First-principles data

Zr3CSb (Cmcm) by r²SCAN => real part of the dielectric function at 633 nm 1.4, imaginary part of the dielectric function at 633 nm 16